First-principles data

| Formula | Space group | Case | Functional | Work function [eV] |
|---|---|---|---|---|
| cubic TaSi(001) surface | P213 | 5.0 Å film | DFT-HSE06 | 3.94 |
| orthorhombic UBC(100) surface | Cmcm | 3.6 Å film | SG4 | 3.00 |
| rhombohedral Mg5In(10-10) surface | R32 | 7.9 Å film | DFT-r2SCAN | 3.59 |
| Zn4Al | - | (10-11)-cut slab, about 10 Å thick ({733} on the underlying cubic axes), with Li for the outermost Zn | DFT-PBEsol | 3.52 |